First-principles data

Crystal & Case & Method & Remark & Result \\
\hline
α-cristobalite SiO$_{2}$(101) with 4.9 single Si-OH groups per nm² & reaction O-Mn(iPr-amd)* + H2S → O-Mn(SH)* + HiPr-amd (co-reactant's ligand exchange; following O-H* + Mn(iPr-amd)2 → O-Mn(iPr-amd)* + HiPr-amd; the grafted Mn is bonded to one O and one OH of the surface; iPr-amd = N,N'-diisopropylacetamidinato), 1.63 nm² supercell & transition-state theory on RPBE//r2SCAN+rVV10 & r2SCAN+rVV10 missed its lab check on barriers; a barrierless path may exist; a lower path may exist & log rate (base 10, s⁻¹ per free site) with the gas at 1 Torr as the initial state, at 100 °C -1.3; log rate (base 10, s⁻¹ per free site) with the gas at 1 Torr as the initial state, at 200 °C -0.6; log rate (base 10, s⁻¹ per free site) with the gas at 1 Torr as the initial state, at 300 °C -0.2; log rate (base 10, s⁻¹ per free site) with the gas at 1 Torr as the initial state, at 400 °C 0.2 \\
H/Ge(111) at a coverage of one H on every top-layer Ge atom & etch step (*Ge)SiH3 + HCl(g) → *GeH + SiH3Cl(g) (HCl breaking the last Si-Ge back bond), cell area 1.25 nm² & transition-state theory on HSE06-D3(BJ)//r2SCAN+rVV10 with a ωB97M-V cluster correction & r2SCAN+rVV10 missed its lab check on barriers & log10 of the rate of passage through the TS in s⁻¹ per free site from the gas-phase reactant at 1 Torr and 25 °C -21.2; log10 of the rate of passage through the TS in s⁻¹ per free site from the gas-phase reactant at 1 Torr and 250 °C -11.2; log10 of the rate of passage through the TS in s⁻¹ per free site from the gas-phase reactant at 1 Torr and 600 °C -5.8; log10(k/s⁻¹) for barrier crossing from the adsorbed state at 25 °C -14.8; log10(k/s⁻¹) for barrier crossing from the adsorbed state at 250 °C -3.8 \\